## amorphous Al2O3 with 7.2 OH per 100 Å² of surface, inhibitor layer of methanethiol (bound by MeSH + OH* → CH3S* + H2O), lateral cell area: 1.11 nm²
ωB97M-V//r²SCAN+rVV10 results
remark: r2SCAN+rVV10 missed its lab check on layers' densities and losses; one patch of a glass that a learned potential made; the slab has a lower form
reaction energy per added molecule (from 0 to 0.9 per nm²): 0.20 eV
reaction energy per added molecule (from 0.9 to 1.8 per nm²): 0.28 eV
reaction energy per added molecule (from 1.8 to 2.7 per nm²): 0.13 eV
reaction energy per added molecule (from 2.7 to 3.6 per nm²): 0.32 eV

## bare Cu(111), ordered monolayer of the carboxylic acid C7H6O2 (R-COOH → RCOO* + ½ H2, R = phenyl)
r²SCAN+rVV10 on rev-vdW-DF2 geometries results
remark: not checked against measurements; a small difference, which magnifies errors
reaction energy per added molecule (on going from 3.64 to 4.55 per nm², negative if favourable): -1.8 eV
reaction energy per added molecule (on going from 4.55 to 5.21 per nm², negative if favourable): -0.3 eV

## Cu2O(100) with 5.6 bridging OH/nm² (model of native copper oxide), inhibitor layer of aniline (bound by aniline + OH* → C6H6N* + H2O), lateral cell area: 1.43 nm²
optB88-vdW//r²SCAN+rVV10 results
remark: r2SCAN+rVV10 missed its lab check on layers' densities and losses
reaction energy per added molecule (from 4.2 to 4.9 per nm²): 0.18 eV

## bare Mo(110), ordered monolayer of the thiol C11H24OS (R-SH → RS* + ½ H2, R = 11-hydroxyundecyl)
BEEF-vdW on rev-vdW-DF2 geometries results
remark: not checked against measurements; a small difference, which magnifies errors
reaction energy per added molecule (on going from 3.58 to 4.09 per nm², negative if favourable): -2.1 eV
reaction energy per added molecule (on going from 4.09 to 4.77 per nm², negative if favourable): -2.6 eV

## amorphous SiO2 with 4.1 OH per 100 Å² of surface, inhibitor layer of CF3COOH (bound by CF3COOH + OH* → C2O2F3* + H2O), lateral cell area: 1.45 nm²
ωB97M-V//r²SCAN+rVV10 results
remark: r2SCAN+rVV10 missed its lab check on layers' densities and losses; one patch of a glass that a learned potential made; the slab has a lower form
reaction energy per added molecule (from 0 to 0.7 per nm²): -0.08 eV
reaction energy per added molecule (from 0.7 to 1.4 per nm²): 0.20 eV
reaction energy per added molecule (from 1.4 to 2.1 per nm²): 0.05 eV
reaction energy per added molecule (from 2.1 to 2.8 per nm²): -0.01 eV
reaction energy per added molecule (from 2.8 to 3.4 per nm²): 0.21 eV
reaction energy per added molecule (from 3.4 to 4.1 per nm²): 0.76 eV

## anatase-type TiO2 with a clean exposed (101) plane, ordered monolayer of the thiol C6H6S (R-SH → RS* + H*, R = phenyl, H* on a surface anion)
r²SCAN+rVV10 on rev-vdW-DF2 geometries results
remark: not checked against measurements; a small difference, which magnifies errors
reaction energy per added molecule (on going from 3.45 to 5.17 per nm², negative if favourable): -0.1 eV

## clean ruthenium (0001) surface, inhibitor layer of butyl(dimethylamino)dimethylsilane (bound by SiMe2(nBu)(NMe2) → SiC8H20N* + ½ H2), lateral cell area: 1.57 nm²
r²SCAN+rVV10 results
remark: this method missed its lab check on layers' densities and losses
reaction energy per added molecule (from 0 to 0.6 per nm²): -1.97 eV
reaction energy per added molecule (from 0.6 to 1.3 per nm²): -1.57 eV
reaction energy per added molecule (from 1.3 to 1.9 per nm²): -1.07 eV
reaction energy per added molecule (from 1.9 to 2.5 per nm²): 0.04 eV

## ZrO2(-111) (monoclinic, clean surface), ordered monolayer of the amine C8H19N (R-NH2 → RNH2*, R = octyl)
BEEF-vdW on rev-vdW-DF2 geometries results
remark: not checked against measurements; a small difference, which magnifies errors
reaction energy per added molecule (on going from 2.25 to 4.51 per nm², negative if favourable): -0.7 eV

## clean tungsten (110) surface, inhibitor layer of butylphosphonic acid (bound by BuPO3H2 → PC4H10O3* + ½ H2), lateral cell area: 1.48 nm²
optB88-vdW//r²SCAN+rVV10 results
remark: r2SCAN+rVV10 missed its lab check on layers' densities and losses
reaction energy per added molecule (from 0 to 0.7 per nm²): -2.82 eV
reaction energy per added molecule (from 0.7 to 1.3 per nm²): -2.96 eV
reaction energy per added molecule (from 1.3 to 2 per nm²): -3.18 eV
reaction energy per added molecule (from 2 to 2.7 per nm²): -3.04 eV
reaction energy per added molecule (from 2.7 to 3.4 per nm²): -2.98 eV
reaction energy per added molecule (from 3.4 to 4 per nm²): -3.29 eV

## clean (100)-oriented TiN surface, inhibitor layer of methanethiol (bound by MeSH → CH3S* + ½ H2), lateral cell area: 1.78 nm²
optB88-vdW//r²SCAN+rVV10 results
remark: r2SCAN+rVV10 missed its lab check on layers' densities and losses; its electronic state is in doubt
reaction energy per added molecule (from 0 to 0.6 per nm²): -1.25 eV
reaction energy per added molecule (from 0.6 to 1.1 per nm²): -1.28 eV
reaction energy per added molecule (from 1.1 to 2.2 per nm²): -1.23 eV
reaction energy per added molecule (from 2.2 to 2.8 per nm²): -1.33 eV
reaction energy per added molecule (from 2.8 to 3.4 per nm²): -1.33 eV
reaction energy per added molecule (from 3.4 to 3.9 per nm²): -1.27 eV

## WO3(001) (monoclinic, clean surface), ordered monolayer of the alcohol C12H26O (R-OH → RO* + H*, R = dodecyl, H* on a surface anion)
r²SCAN+rVV10 on rev-vdW-DF2 geometries results
remark: not checked against measurements; a small difference, which magnifies errors; at one density or more, protons moved, so the layer isn't quite the equation's product
reaction energy per added molecule (on going from 1.84 to 3.69 per nm², negative if favourable): -2.5 eV

## HfO2(-111) (monoclinic, clean surface), ordered monolayer of the amine C8H19N (R-NH2 → RNH2*, R = octyl)
r²SCAN+rVV10 on rev-vdW-DF2 geometries results
remark: not checked against measurements; a small difference, which magnifies errors
reaction energy per added molecule (on going from 2.29 to 4.58 per nm², negative if favourable): -1.4 eV